Relaxed structures from a DFT study of interstitial Mg at the threading mixed (a+c) dislocation in AlN (P63mc)

They can include metastable forms and reference structures, such as a clean host or a free molecule. Learned potentials proposed many of the starting structures, and made any amorphous part.

The defect in the dipole's cell (Al336MgN336, charge -2), relaxed in r2SCAN:
673
Lattice="18.421 -18.8895 1.8583 18.7425 18.8895 -2.6399 0 0 9.9566" pbc="T T T"
N 21.329 8.981 -1.513
N 22.918 11.65 -1.519
Al 27.506 7.21 -1.409
N 16.717 11.749 -1.395
N 19.858 11.695 -1.379
Al 25.954 9.84 -1.26
N 18.56 14.419 -1.154
N 21.612 14.373 -1.233
N 15.439 14.515 -1.152
Al 26.086 4.561 -1.074
Al 24.45 7.196 -1.086
Al 13.47 9.993 -1.137
Al 15.107 7.216 -0.992
Al 22.893 9.864 -0.984
Al 24.484 12.514 -0.995
Al 23.035 4.521 -0.872
Al 18.264 7.217 -0.877
Al 21.376 7.2 -0.911
Al 16.664 9.927 -0.903
Al 19.803 9.893 -0.863
N 20.431 17.107 -0.917
N 17.356 17.188 -0.86
Al 16.825 4.522 -0.807
Al 19.951 4.522 -0.787
Al 21.434 12.568 -0.781
Al 15.139 12.691 -0.818
Al 31.332 1.261 -0.736
Al 21.734 1.827 -0.651
Al 18.327 12.607 -0.721
Al 34.468 0.986 -0.606
Al 18.654 1.828 -0.606
Al 20.136 15.292 -0.51
Al 17.066 15.358 -0.483
N 31.861 4.673 -0.3
Al 18.938 18.022 -0.205
Al 9.439 0.46 -0.068
Al 33.388 3.695 -0.09
N 7.097 4.42 -0.014
Al 6.558 0.783 0.07
Al 3.502 0.871 0.091
Al 13.169 -3.682 0.233
N 29.051 4.565 0.348
N 8.838 7.112 0.288
Al 5.429 3.541 0.396
N 10.43 9.981 0.448
N 10.375 4.278 0.478
N 27.461 7.222 0.466
N 8.734 -4.677 0.65
Al 8.62 3.442 0.604
N 11.969 7.134 0.645
N 25.917 9.868 0.623
Al 11.769 -6.384 0.714
Al 7.194 6.219 0.689
N 7.189 -7.288 0.808
Al 30.624 3.682 0.829
N 26.072 4.543 0.807
N 24.43 7.2 0.801
N 13.548 9.989 0.784
Al 29.044 6.335 0.883
N 15.13 7.196 0.916
N 22.872 9.88 0.908
N 24.44 12.554 0.891
Al 10.265 -9.038 0.984
Al 10.284 -3.885 1.016
N 31.219 1.828 1.033
N 27.921 1.91 1.05
N 13.669 4.42 0.956
N 23.036 4.513 1.019
Al 10.366 6.142 1.032
N 18.277 7.206 1.025
N 21.373 7.199 0.984
Al 27.49 8.976 1.043
N 16.695 9.919 1.001
N 19.803 9.899 1.036
N 32.766 -1.549 1.052
N 24.812 1.845 1.149
N 16.844 4.499 1.099
N 19.963 4.509 1.111
N 21.413 12.594 1.115
N 15.242 12.692 1.105
Al 8.758 -6.427 1.218
N 5.854 -4.584 1.194
N 29.548 -0.589 1.232
N 21.745 1.813 1.247
Al 11.961 9.009 1.183
N 18.343 12.622 1.181
N 26.527 -0.772 1.335
N 34.458 1.091 1.302
N 12.488 1.621 1.321
N 15.583 1.771 1.298
N 18.668 1.809 1.294
Al 26.005 6.324 1.297
N 23.511 -0.881 1.418
Al 27.662 3.706 1.353
Al 13.556 6.271 1.415
Al 24.43 8.97 1.378
N 20.116 15.331 1.385
N 17.095 15.386 1.413
Mg 29.965 -4.185 1.5
N 28.152 -3.336 1.497
N 7.809 -1.973 1.512
N 17.398 -0.909 1.54
N 20.46 -0.895 1.477
Al 12.149 3.452 1.532
Al 22.939 6.303 1.533
Al 15.095 9.034 1.471
Al 13.582 11.845 1.476
N 25.275 -3.577 1.644
Al 32.494 -3.351 1.566
N 4.755 -1.836 1.637
N 11.311 -1.327 1.631
N 14.328 -0.987 1.624
Al 24.615 3.641 1.596
Al 16.717 6.319 1.597
Al 19.846 6.311 1.631
Al 18.244 9.007 1.609
Al 21.353 8.983 1.57
Al 22.942 11.641 1.569
N 22.323 -14.389 1.717
N 19.206 -14.341 1.738
N 19.186 -3.606 1.712
N 22.239 -3.609 1.654
Al 34.294 -0.733 1.712
Al 15.309 3.592 1.707
Al 21.541 3.617 1.72
Al 16.75 11.714 1.671
Al 19.871 11.679 1.7
N 18.92 18.064 1.693
N 20.906 -6.319 1.83
N 24.025 -6.325 1.837
Al 7.409 -3.755 1.75
N 16.144 -3.628 1.845
N 9.411 0.49 1.793
Al 26.416 1.023 1.779
Al 29.581 1.228 1.8
Al 18.44 3.62 1.756
N 33.374 3.814 1.796
N 16.147 -14.277 1.894
N 20.925 -11.691 1.862
N 24.074 -11.737 1.913
N 19.417 -8.997 1.938
N 22.532 -9.028 1.897
N 17.822 -6.306 1.938
Al 31.097 -1.305 1.882
Al 20.247 0.916 1.931
Al 23.33 0.931 1.865
Al 18.57 14.397 1.919
Al 21.611 14.352 1.852
Al 18.838 -17.974 1.99
N 17.829 -11.65 1.97
N 25.686 -9.027 2.004
N 27.215 -6.241 1.968
Al 4.435 -3.646 2.018
Al 28.113 -1.591 1.964
N 6.566 0.82 1.959
Al 14.11 0.843 1.999
N 3.52 0.9 1.99
Al 17.171 0.906 1.967
Al 32.922 2.035 2.006
Al 15.55 14.462 1.96
N 16.337 -8.98 2.124
N 13.143 -3.755 2.098
Al 22.034 -1.792 2.108
Al 25.099 -1.748 2.054
Al 20.727 -15.298 2.229
N 14.769 -6.341 2.177
Al 18.972 -1.796 2.169
Al 11.169 0.53 2.175
Al 17.354 17.14 2.211
Al 20.414 17.08 2.161
Al 17.653 -15.262 2.31
N 14.769 -11.608 2.254
Al 20.748 -4.508 2.324
Al 23.815 -4.499 2.302
Al 26.917 -4.386 2.322
Al 15.918 -1.82 2.265
Al 9.487 -1.481 2.339
Al 6.361 -1.016 2.299
N 5.452 3.572 2.302
Al 22.468 -12.617 2.417
N 13.265 -8.978 2.45
Al 22.481 -7.218 2.44
Al 17.705 -4.506 2.427
Al 12.885 -1.967 2.392
Al 3.27 -0.921 2.375
Al 19.365 -12.586 2.45
Al 20.971 -9.907 2.489
Al 24.099 -9.924 2.52
Al 19.383 -7.205 2.495
Al 25.651 -7.182 2.508
N 8.638 3.443 2.495
Al 16.309 -12.548 2.647
Al 17.89 -9.887 2.609
N 11.718 -6.346 2.592
Al 14.704 -4.554 2.644
N 30.427 3.839 2.618
N 7.215 6.222 2.596
N 11.728 -11.607 2.674
Al 27.257 -9.911 2.714
Al 16.333 -7.207 2.681
Al 8.193 1.601 2.656
Al 5.112 1.744 2.673
Al 2.025 1.804 2.688
N 10.157 -3.66 2.783
Al 31.968 4.678 2.849
N 28.943 6.393 2.764
Al 14.837 -9.864 2.88
N 10.212 -9.004 2.863
Al 28.93 -6.994 2.884
N 30.533 -5.921 2.897
N 27.427 8.983 2.928
Al 13.291 -12.515 3.042
Al 13.295 -7.219 3.011
Al 7.092 4.377 3.045
N 10.417 6.123 2.953
N 8.703 -6.366 3.095
Al 11.709 -4.562 3.11
N 11.999 8.941 3.098
N 27.526 3.665 3.22
N 25.935 6.307 3.185
Al 11.791 -9.874 3.273
N 13.591 6.237 3.327
Al 8.797 7.083 3.338
N 24.387 8.961 3.267
N 12.134 3.452 3.425
N 22.894 6.283 3.427
N 15.152 8.972 3.381
N 13.698 11.669 3.393
Al 10.272 -7.263 3.46
N 32.547 -3.358 3.481
N 24.539 3.606 3.488
Al 29.066 4.654 3.451
N 16.728 6.287 3.502
N 19.826 6.292 3.531
N 18.255 8.997 3.512
N 21.336 8.977 3.465
Al 10.378 9.873 3.468
N 22.927 11.649 3.458
N 7.312 -3.666 3.614
N 31.301 -0.651 3.624
N 34.314 -0.726 3.603
N 15.292 3.564 3.614
N 21.492 3.587 3.618
Al 10.407 4.297 3.555
Al 27.488 7.237 3.57
N 16.792 11.713 3.577
N 19.883 11.687 3.597
N 26.37 0.987 3.68
N 29.52 1.229 3.699
N 18.41 3.59 3.66
Al 11.95 7.118 3.706
Al 25.95 9.849 3.718
N 21.63 14.371 3.745
Al 8.858 -4.633 3.768
N 20.204 0.882 3.831
N 23.281 0.895 3.766
N 18.608 14.412 3.821
N 15.615 14.463 3.84
N 18.851 -17.935 3.893
Al 7.242 -7.275 3.904
N 4.379 -3.598 3.907
N 28.097 -1.597 3.862
N 14.084 0.805 3.894
N 17.136 0.871 3.866
N 32.988 2.02 3.902
Al 26.073 4.564 3.905
Al 24.446 7.199 3.892
Al 13.561 9.858 3.851
Al 30.85 -4.147 3.979
N 21.993 -1.826 4.008
N 25.065 -1.783 3.958
N 11.15 0.557 4.049
Al 13.648 4.455 4.019
Al 15.133 7.181 3.986
Al 22.896 9.865 3.994
Al 24.487 12.517 3.983
N 20.747 -15.269 4.13
N 18.929 -1.83 4.066
Al 27.897 1.999 4.109
Al 23.032 4.521 4.107
Al 18.273 7.206 4.101
Al 21.378 7.198 4.067
Al 16.691 9.903 4.076
Al 19.813 9.889 4.115
N 20.442 17.103 4.063
N 17.376 17.159 4.117
N 17.666 -15.215 4.205
N 20.719 -4.534 4.221
N 23.81 -4.528 4.203
N 26.944 -4.449 4.242
N 15.876 -1.86 4.16
Al 32.754 -1.613 4.166
N 9.431 -1.374 4.238
N 6.31 -0.96 4.201
Al 24.81 1.865 4.234
Al 16.832 4.511 4.172
Al 19.954 4.519 4.191
Al 21.445 12.567 4.197
Al 15.248 12.655 4.165
N 19.368 -12.562 4.346
N 22.479 -12.598 4.319
N 22.461 -7.229 4.342
Al 5.873 -4.607 4.292
N 17.661 -4.534 4.318
N 12.867 -2.023 4.27
N 3.23 -0.874 4.273
Al 31.37 1.165 4.274
Al 21.737 1.827 4.327
Al 18.359 12.6 4.254
N 20.963 -9.901 4.388
N 24.101 -9.93 4.427
N 19.354 -7.214 4.39
N 25.628 -7.217 4.419
Al 26.553 -0.761 4.442
Al 29.54 -0.589 4.355
Al 34.488 1.002 4.365
Al 12.491 1.688 4.393
Al 15.572 1.799 4.375
Al 18.656 1.825 4.372
N 16.302 -12.507 4.533
N 17.871 -9.874 4.501
N 14.639 -4.588 4.526
Al 23.517 -0.866 4.502
N 8.145 1.664 4.546
Al 17.125 15.336 4.537
Al 20.158 15.288 4.473
Al 17.344 -17.02 4.604
N 27.263 -9.967 4.622
N 16.29 -7.214 4.567
Al 28.484 -3.365 4.629
Al 7.756 -2.047 4.612
Al 17.39 -0.886 4.62
Al 20.455 -0.88 4.558
N 1.998 1.846 4.587
N 5.079 1.79 4.571
Al 22.253 -3.592 4.732
Al 25.343 -3.551 4.712
Al 4.728 -1.868 4.715
Al 11.283 -1.209 4.726
Al 14.319 -0.946 4.701
N 31.924 4.717 4.714
Al 19.238 -14.372 4.819
Al 22.338 -14.418 4.789
N 14.804 -9.846 4.763
N 28.854 -7.149 4.826
Al 19.188 -3.59 4.793
Al 18.947 18.017 4.774
N 13.263 -12.451 4.92
Al 20.938 -11.702 4.94
N 13.237 -7.237 4.894
Al 20.905 -6.305 4.906
Al 24.016 -6.306 4.898
Al 16.15 -3.603 4.931
Al 9.44 0.458 4.909
Al 33.41 3.688 4.889
Al 16.2 -14.308 4.987
Al 24.065 -11.748 4.98
Al 19.43 -8.993 5.019
Al 22.529 -9.02 4.971
Al 17.833 -6.293 5.021
Al 27.165 -6.237 5.034
N 11.62 -4.639 4.976
Al 6.559 0.781 5.047
N 7.088 4.405 4.959
Al 17.866 -11.662 5.058
Al 25.664 -9.025 5.07
Al 3.504 0.87 5.069
N 11.742 -9.871 5.153
Al 16.369 -8.974 5.212
Al 13.172 -3.68 5.211
Al 14.832 -11.613 5.342
N 10.211 -7.283 5.338
Al 14.793 -6.322 5.271
N 28.974 4.653 5.305
N 8.815 7.062 5.255
Al 5.425 3.534 5.373
N 10.366 9.787 5.364
Al 13.312 -8.989 5.545
N 10.371 4.259 5.451
N 27.445 7.248 5.452
N 8.737 -4.672 5.628
Al 8.615 3.431 5.578
N 11.964 7.088 5.625
N 25.909 9.878 5.603
Al 11.77 -6.379 5.692
Al 30.538 -6.315 5.676
Al 30.564 3.89 5.671
Al 7.178 6.193 5.665
Al 11.783 -11.626 5.768
N 7.19 -7.282 5.784
N 31.098 -4.516 5.834
N 26.058 4.549 5.787
N 24.423 7.205 5.779
N 13.564 9.83 5.759
N 13.67 4.405 5.936
Al 29.025 6.393 5.88
N 15.144 7.16 5.9
N 22.869 9.884 5.887
N 24.435 12.559 5.87
Al 10.26 -9.028 5.96
Al 10.287 -3.877 5.994
N 32.728 -1.587 6.025
N 27.922 1.933 6.001
N 23.036 4.51 5.999
Al 10.354 6.114 6.01
N 18.278 7.201 6.006
N 21.372 7.199 5.963
Al 27.481 8.997 6.028
N 16.687 9.907 5.988
N 19.801 9.899 6.015
N 24.828 1.832 6.131
N 16.849 4.488 6.08
N 19.965 4.507 6.091
N 21.407 12.595 6.094
N 15.218 12.65 6.062
Al 8.758 -6.421 6.195
N 5.86 -4.582 6.171
N 29.559 -0.623 6.227
N 31.41 1.316 6.179
N 21.752 1.81 6.226
Al 11.928 8.944 6.169
N 18.332 12.618 6.16
N 26.585 -0.824 6.333
N 34.513 1.039 6.269
N 12.488 1.616 6.301
N 15.585 1.766 6.277
N 18.672 1.806 6.273
Al 27.643 3.725 6.336
Al 25.994 6.331 6.276
Al 13.65 11.652 6.314
Al 32.545 -3.458 6.382
N 23.531 -0.887 6.398
Al 13.556 6.252 6.394
Al 24.425 8.974 6.358
N 20.092 15.327 6.369
N 17.033 15.367 6.432
N 17.338 -16.983 6.502
N 7.81 -1.971 6.49
N 17.401 -0.91 6.518
N 20.468 -0.896 6.456
Al 12.146 3.445 6.511
Al 22.937 6.303 6.512
Al 15.109 8.979 6.474
Al 21.35 8.984 6.549
Al 22.937 11.644 6.548
N 22.26 -3.608 6.63
N 25.343 -3.584 6.606
N 28.486 -3.509 6.637
N 4.76 -1.835 6.615
N 11.31 -1.33 6.608
N 14.329 -0.989 6.602
Al 24.613 3.634 6.577
Al 16.725 6.304 6.581
Al 19.847 6.31 6.611
Al 18.242 9.006 6.588
N 22.321 -14.392 6.693
N 19.21 -14.339 6.715
Al 7.413 -3.753 6.729
N 19.194 -3.605 6.689
Al 34.313 -0.79 6.695
Al 15.311 3.586 6.686
Al 18.443 3.616 6.737
Al 21.542 3.615 6.699
Al 16.739 11.72 6.653
Al 19.863 11.681 6.679
N 18.904 18.06 6.669
N 20.924 -11.691 6.84
N 20.902 -6.317 6.806
N 24.009 -6.328 6.805
N 16.147 -3.627 6.822
Al 31.323 -0.586 6.753
N 9.411 0.491 6.771
Al 23.338 0.925 6.843
Al 26.44 0.999 6.755
Al 29.539 1.276 6.781
N 33.398 3.758 6.76
Al 21.597 14.354 6.833
N 16.157 -14.275 6.872
N 24.066 -11.747 6.889
N 17.832 -11.648 6.949
N 19.416 -8.995 6.916
N 22.526 -9.028 6.875
N 17.823 -6.304 6.915
N 27.13 -6.307 6.929
N 6.569 0.821 6.937
Al 17.173 0.904 6.946
Al 20.252 0.914 6.909
Al 18.531 14.394 6.906
Al 15.359 14.49 6.88
Al 18.844 -17.97 6.965
N 25.667 -9.051 6.983
Al 4.443 -3.645 6.998
Al 25.121 -1.759 7.035
Al 28.205 -1.668 6.957
Al 14.111 0.84 6.978
N 3.526 0.899 6.968
Al 33.02 1.976 7.008
N 16.341 -8.974 7.101
N 13.143 -3.755 7.076
Al 18.976 -1.796 7.147
Al 22.044 -1.793 7.086
Al 20.401 17.08 7.139
Al 20.729 -15.299 7.207
N 14.781 -11.593 7.227
N 14.77 -6.339 7.155
Al 15.92 -1.82 7.243
Al 11.169 0.527 7.154
Al 17.323 17.141 7.193
Al 17.662 -15.258 7.291
Al 20.758 -4.506 7.3
Al 23.842 -4.498 7.271
Al 26.955 -4.44 7.278
Al 9.486 -1.479 7.318
Al 6.363 -1.015 7.278
N 5.452 3.571 7.281
Al 19.366 -12.586 7.43
Al 22.462 -12.622 7.395
N 13.269 -8.973 7.429
Al 22.467 -7.216 7.418
Al 17.709 -4.504 7.404
Al 12.885 -1.968 7.371
Al 3.275 -0.921 7.354
N 30.44 3.697 7.441
Al 20.967 -9.908 7.468
Al 24.081 -9.939 7.498
Al 19.381 -7.203 7.474
Al 25.577 -7.207 7.497
Al 30.188 -4.308 7.52
N 8.634 3.442 7.471
Al 16.312 -12.546 7.624
Al 17.891 -9.885 7.588
N 30.366 -6.477 7.575
N 11.718 -6.344 7.57
Al 14.705 -4.553 7.623
Al 8.194 1.601 7.636
N 7.209 6.215 7.576
N 11.73 -11.598 7.651
Al 27.207 -9.998 7.695
Al 28.634 -7.281 7.674
Al 16.335 -7.203 7.659
Al 5.115 1.744 7.652
Al 2.032 1.801 7.667
N 10.21 -8.999 7.841
N 10.155 -3.659 7.764
Al 31.967 4.593 7.794
N 28.973 6.337 7.759
Al 14.843 -9.854 7.86
N 10.41 6.122 7.934
N 27.435 8.966 7.909
Al 13.311 -12.468 8.034
Al 13.296 -7.215 7.99
Al 7.092 4.375 8.027
N 8.701 -6.363 8.074
Al 11.708 -4.562 8.089
N 11.947 8.966 8.087
Al 11.792 -9.863 8.249
N 32.378 -3.362 8.216
N 27.542 3.658 8.202
N 25.939 6.303 8.161
N 24.386 8.959 8.246
N 13.465 11.82 8.224
N 13.579 6.249 8.304
Al 8.791 7.081 8.328
Al 10.271 -7.258 8.438
N 12.133 3.454 8.405
Al 29.14 4.567 8.443
N 22.895 6.284 8.406
N 15.089 9.033 8.38
N 24.546 3.603 8.467
Al 10.41 4.303 8.539
N 16.711 6.307 8.485
N 19.82 6.298 8.51
N 18.233 9.013 8.49
Al 10.332 9.905 8.478
N 7.308 -3.664 8.594
N 34.273 -0.751 8.577
N 31.318 -0.566 8.63
N 29.461 1.222 8.645
N 15.289 3.569 8.592
N 18.406 3.596 8.639
N 21.492 3.589 8.597
Al 8.855 -4.631 8.748
N 23.276 0.894 8.743
N 26.366 0.97 8.651
Al 11.941 7.14 8.685
N 28.135 -1.657 8.841
N 17.134 0.872 8.844
N 20.201 0.883 8.809
N 18.869 -17.942 8.867
Al 7.237 -7.268 8.885
N 4.37 -3.596 8.887
N 25.059 -1.791 8.934
N 14.084 0.805 8.873
N 33.015 2.029 8.877
N 18.925 -1.83 9.044
N 21.988 -1.826 8.985
N 11.15 0.557 9.028
Al 13.645 4.464 8.996
N 20.75 -15.271 9.109
N 15.874 -1.86 9.138
Al 32.665 -1.692 9.098
Al 27.875 1.988 9.113
N 17.674 -15.228 9.185
N 20.702 -4.536 9.196
N 23.763 -4.534 9.17
N 26.79 -4.497 9.157
N 12.865 -2.024 9.249
N 9.429 -1.371 9.217
N 6.307 -0.958 9.18
Al 24.806 1.859 9.21
N 19.366 -12.566 9.325
N 22.475 -12.601 9.297
N 22.441 -7.234 9.321
Al 5.867 -4.603 9.272
N 17.653 -4.537 9.296
N 3.223 -0.873 9.253
Al 29.556 -0.57 9.303
N 20.956 -9.904 9.367
N 24.086 -9.939 9.405
N 19.345 -7.217 9.369
N 25.567 -7.234 9.407
N 29.76 -4.447 9.354
Al 26.561 -0.778 9.406
Al 12.491 1.689 9.371
Al 15.57 1.803 9.352
N 16.298 -12.522 9.509
N 17.866 -9.88 9.479
N 16.284 -7.22 9.547
Al 30.184 -6.217 9.519
N 14.636 -4.591 9.505
Al 20.451 -0.879 9.536
Al 23.513 -0.866 9.48
N 8.145 1.668 9.527
Al 17.366 -17.038 9.586
N 27.236 -9.99 9.615
N 28.625 -7.265 9.583
Al 28.246 -3.421 9.616
Al 7.753 -2.045 9.591
Al 17.387 -0.886 9.598
N 1.994 1.845 9.567
N 5.079 1.793 9.552
N 14.799 -9.865 9.744
Al 22.228 -3.592 9.71
Al 25.275 -3.561 9.7
Al 4.722 -1.866 9.694
Al 11.281 -1.209 9.706
Al 14.317 -0.946 9.679
Al 19.24 -14.377 9.799
Al 22.339 -14.419 9.769
Al 19.178 -3.59 9.772
N 13.261 -12.499 9.904
Al 20.935 -11.705 9.92
Al 22.521 -9.023 9.95
N 13.235 -7.245 9.872
Al 20.893 -6.306 9.885
Al 23.986 -6.305 9.886
Al 16.145 -3.604 9.91
Al 16.204 -14.325 9.965
Al 24.061 -11.752 9.961
Al 17.861 -11.669 10.035
Al 19.425 -8.996 9.998
Al 25.646 -9.033 10.05
Al 17.827 -6.296 10.001
Al 27.101 -6.237 9.996
N 11.619 -4.644 9.955
N 11.743 -9.89 10.13
Al 16.363 -8.983 10.192
Al 14.826 -11.637 10.33
N 10.211 -7.291 10.317
Al 14.789 -6.326 10.251
Al 13.31 -8.998 10.524
Al 11.796 -11.646 10.757
N 17.332 -16.994 11.485
